bond-breaking step that turns adsorbed CH₃CHNCH₃ into adsorbed CH₃CNCH₃ plus hydrogen adatom on Al/Rh-terminated RhAl(110)
functional: optB88-vdW//rev-vdW-DF2
remark: not checked against measurements
ΔE_rxn (species adsorbed separately): -0.39 eV

N₂* dissociation to 2 N* on Rh(211)
functional: rev-vdW-DF2
remark: not checked against measurements
ΔE_rxn (species adsorbed separately): -0.47 eV

methylated amorphous SiO₂ as a model for SiOCH, with 2.8 Si–CH₃ nm⁻² and 1.4 OH nm⁻², reaction [C2H3O2]* + MoO2Cl2 → Cl* + [C2H3O2]MoO2Cl at a full inhibitor layer of acetic acid (bound by AcOH + OH* → C2H3O2* + H2O; 0.7 per nm²), A = 1.45 nm² per cell
functional: rev-vdW-DF2//r2SCAN+rVV10
remark: not checked against measurements; one patch of a glass that a learned potential made; the slab may have a lower form
reaction energy from the separated reactants to the adsorbed products: -0.32 eV
reaction energy between isolated reactants and isolated products: 0.23 eV

Si(100)-(2×1) slab fully H-capped at the dimers, one H per dimer atom, etch step Cl(g) → Cl (on its neighbour Si), with none of the surface's bonds parted (the first reaction of Cl• near the Si-Si back bond of (*Si)2SiCl2; once the site has reacted with 1 HCl), surface area of 1.18 nm² per cell
functional: r2SCAN+rVV10
remark: not checked against measurements; a structure isn't fully relaxed; its electronic state is in doubt; without the halogen atom's spin-orbit coupling
ΔE from the separated reactants to the product: -1.47 eV

reaction Si2H6* → 2 SiH3* on Si-terminated ZrSi2(021) (axes c < a < b)
functional: r2SCAN+rVV10//rev-vdW-DF2
remark: not checked against measurements; a pose with a barely broken bond is lower
ΔE_rxn (species adsorbed separately): -2.07 eV

amorphous Al₂O₃ with 7.2×10¹⁴ OH/cm², reaction Hf(MeCp)2Me2 → Hf(MeCp)2Me* + Me* (Hf(MeCp)2Me2 = dimethylbis(methylcyclopentadienyl)hafnium), A = 2.22 nm² per cell
functional: r2SCAN+rVV10
remark: not checked against measurements; one patch of a glass that a learned potential made; the slab has a lower form
adsorbed-product state energy with respect to the isolated reactants (with annealing of the surface): -0.42 eV

the reaction Ti(N(CH3)2)2* + H* → Ti(N(CH3)2)* + HN(CH3)2* on Al-terminated Al3Ti(110)
functional: r2SCAN+rVV10//rev-vdW-DF2
remark: this method puts whole depositions too far uphill; may include the slab's own magnetism; the program warned about an electronic state
ΔE_rxn (species adsorbed separately): 0.69 eV

AlN(101̄0) with adsorbed NH₂ (one per top Al) and H (one per top N), reaction N-H* + N-AlMe2* → (N)2AlMe* + CH4 (later ligand exchange; following N-H* + AlMe3 → N-AlMe2* + CH4; the grafted Al is bonded to one N and one NH2 of the surface), A = 0.93 nm² per surface cell
functional: RPBE//r2SCAN+rVV10
remark: not checked against measurements
energy of reaction to the separated products: -0.06 eV
reaction energy to separated products at the most favourable site found: -0.44 eV
surface reaction energy excluding product desorption: 0.09 eV
ΔE_des of the gaseous product: -0.15 eV

elementary step WO₂Cl* + * → WO₂* + Cl* on W(110)
functional: optB88-vdW//rev-vdW-DF2
remark: this method puts whole depositions too far uphill
ΔE_rxn (species adsorbed separately): -0.50 eV

elementary step NH₂N* + * → NH₂* + N* on Mo(111)
functional: r2SCAN+rVV10//rev-vdW-DF2
remark: not checked against measurements
ΔE_rxn (species adsorbed separately): -2.18 eV

the reaction SiCl2CH3* → SiClCH3* + Cl* on Co/Si-terminated CoSi(100)
functional: r2SCAN+rVV10//rev-vdW-DF2
remark: not checked against measurements; the slab's lower magnetic state isn't used
ΔE_rxn (species adsorbed separately): -0.12 eV

reaction C2H6* → 2 CH3* on Mo/N-terminated β-Mo2N(001)
functional: RPBE//rev-vdW-DF2
remark: not checked against measurements
ΔE_rxn (species adsorbed separately): 0.38 eV

SiH₂OH* → SiH₂* + OH* step on ruthenium/silicon-terminated CsCl-type RuSi(110)
functional: optB88-vdW//rev-vdW-DF2
remark: not checked against measurements
ΔE_rxn (species adsorbed separately): 0.76 eV

bare Ru(0001) surface, reaction SiH2(NEt2)2 → C8H21N2Si* + H* (by C-H scission; SiH2(NEt2)2 = bis(diethylamino)silane), A = 1.57 nm² per cell
functional: RPBE//r2SCAN+rVV10
remark: not checked against measurements; other bonds change too
reaction energy from the separated reactants to the adsorbed products: -1.06 eV

decomposition SiF₃CH₃* → SiF₂CH₃* + F* over Ni-terminated δ-Ni₂Si(100), indexed with b < a < c
functional: RPBE//rev-vdW-DF2
remark: not checked against measurements
ΔE_rxn (species adsorbed separately): 0.31 eV

reaction cyclo[CH(SiH)CHCHCHCH]* → cyclo[CH(Si)CHCHCHCH]* + H* on Si-terminated hexagonal MoSi2(10-11)
functional: rev-vdW-DF2
remark: not checked against measurements
ΔE_rxn (species adsorbed separately): -0.52 eV

dissociation step CH₂CCC(ad) → CH₂C(ad) + C2(ad) on Ni/Si-terminated NiSi(111) precovered with 13.0 × 10¹⁴ Si atoms/cm², in-plane cell area 1.16 nm²
functional: rev-vdW-DF2
remark: not checked against measurements; the surface itself rearranges
ΔE_rxn (species adsorbed separately): 0.32 eV

bare C54-phase TiSi₂(001), reaction HfCl4 → HfCl3* + Cl* at a full inhibitor layer of 3-hexyne (bound by hexyne → C6H9* + H*; 2.6 per nm²), less one molecule per cell,, A = 1.57 nm² per cell
functional: rev-vdW-DF2//r2SCAN+rVV10
remark: not checked against measurements; the slab has a lower form
reaction energy from the separated reactants to the adsorbed products: -2.60 eV

reaction P2* → 2 P* on Al-terminated γ-TiAl(110)
functional: optB88-vdW//rev-vdW-DF2
remark: not checked against measurements
ΔE_rxn (species adsorbed separately): 0.12 eV

the reaction Ta(N(CH3)2)2* → Ta(N(CH3)2)* + N(CH3)2* on N-terminated ε-TaN(10-11)
functional: r2SCAN+rVV10//rev-vdW-DF2
remark: this method puts whole depositions too far uphill
ΔE_rxn (species adsorbed separately): 0.20 eV

CH₃CH_ads → CH₂CH_ads + H_ads on silicon-terminated NiSi₂(111)
functional: r2SCAN+rVV10//rev-vdW-DF2
remark: not checked against measurements
ΔE_rxn (species adsorbed separately): -0.16 eV

reaction cod* → cyclo[CH2CH2CHCHCH2CHCHCH]* + H* on Cu(111), cod: 1,5-cyclooctadiene
functional: RPBE//rev-vdW-DF2
remark: not checked against measurements
ΔE_rxn (species adsorbed separately): 0.69 eV

the reaction CH3OH* + F* → CH3O* + HF* on Ir(111)
functional: rev-vdW-DF2
remark: not checked against measurements
ΔE_rxn (species adsorbed separately): 0.24 eV

SiFI_ads → SiF_ads + I_ads on silicon-terminated NbSi₂(101̄2)
functional: optB88-vdW//rev-vdW-DF2
remark: not checked against measurements
ΔE_rxn (species adsorbed separately): -0.87 eV